When the Ti–vacancy complex (Ti(Zn)–v(Zn)) in zincblende zinc sulphide (at the lowest point of the migration energy curve) is calculated with DFT (r2SCAN) (remark: a rival form or path lies close; not checked against measurements), the V_rel (q = 0) is -1.4 Å3.
We ran r2SCAN+rVV10 on the band of the C-C stretch of CH bonded to two C and Ru (mixed with the bend of CH bonded to two C and Ru; the higher in wavenumber of 2 such; 2 modes per cell) at the reacting site after the step O-H* + RuCp2 → O-Ru(C5H5)* + CpH on hydroxylated monoclinic HfO2(-111), with 2.3 terminal OH and 2.3 bridging OH per nm² (1.3 nm² cell) (remark: not checked against measurements; the product may have lower forms) and found that its infrared band strength per cell for out-of-plane polarisation is 0.3 km/mol.
When the In–Li complex (In(Ga)–Li(Ga)) in wurtzite gallium(III) nitride (charge -1, spin 1/2, about Cs symmetry, nucleus: Ga with 4 N at 1.93 to 1.96 Å, 1.94 Å from the atom with the most spin, mean of 2 alike) is calculated with hybrid DFT (HSE06) (remark: the isotropic part lacks core polarization), the smallest-magnitude principal value of the ⁶⁹Ga hyperfine tensor is -92.0 MHz, the ⁶⁹Ga A-tensor eigenvalue of intermediate magnitude is -92.4 MHz and the ⁶⁹Ga principal hyperfine coupling constant (largest in magnitude) is -93.9 MHz.
We ran r2SCAN ΔSCF on r2SCAN+rVV10 geometries on a C atom (bonded to N and 2 C, and to La of the surface) of intact adsorbed aniline on clean hexagonal La2O3(0001) (adsorption density 0.83 nm⁻²) (remark: not checked against measurements) and found that its initial-state part of the C 1s shift (relative to C bonded to N and 2 C in gaseous aniline) is 0.81 eV.
When a (100)-oriented freestanding β-Ga2O3 (C2/m) film 6 cation layers thick (indexed on a 12.2 × 3.0 × 5.8 Å cell, 2×1 cell, bare, doped with 1 Mg for Ga and 1 interstitial H per 35 Å² cell, dopants in the middle layers) is calculated with LDA on r2SCAN+rVV10 geometries (remark: not checked against measurements), the solution energy (taking up rock-salt MgO and H2O and giving off β-Ga2O3) is -0.183 eV per Mg and the magnitude of the doping-induced change in the vacuum-level step is 0.18 eV.
When Zn-site Ti (Ti(Zn)) in zincblende zinc(II) selenide (F-43m) (net magnetization 0 μB (q = +2), 1 μB (q = +1)) is calculated with HISS (remark: this method missed its lab check), the (2+/+) thermodynamic transition level above the valence band edge is 0.07 eV and the (2+/+) thermodynamic transition level below the conduction band edge is 2.79 eV.
When the etch step (*O)3SiCl + Cl2(g) → (*O)2SiCl2 + *OCl (Cl2 breaking the Si-O back bond) on chlorine-covered α-cristobalite SiO2(101) at 4.9 Cl atoms/nm² (A_cell = 1.63 nm²) is calculated with transition-state theory on HSE06-D3(BJ)//r2SCAN+rVV10 with a ωB97M-V cluster correction (remark: r2SCAN+rVV10 missed its lab check on barriers; a lower path may exist), the log10 of the reaction rate per free site in s⁻¹ from the gas phase at 1 Torr and 25 °C is -55.2, the log10 of the reaction rate per free site in s⁻¹ from the gas phase at 1 Torr and 250 °C is -30.8, the log10 of the reaction rate per free site in s⁻¹ from the gas phase at 1 Torr and 600 °C is -17.6, the log10 of the rate constant in s⁻¹ for passage from the adsorbed state through the TS at 25 °C is -49.8, the log10 of the rate constant in s⁻¹ for passage from the adsorbed state through the TS at 250 °C is -23.6 and the log10 of the rate constant in s⁻¹ for passage from the adsorbed state through the TS at 600 °C is -9.7.
When AlAs (F-43m) with Mg on 6.25% of the Al sites (1.4×10²¹ cm⁻³) (periodic array of neutral dopants, at the undoped r2SCAN lattice, no spin-orbit coupling) is calculated with TASK on r2SCAN geometries (remark: the same calculation in HSE06 missed its lab check), the theoretical shift in bandgap energy from the undoped to the doped crystal (host-like band edges) is -0.017 eV.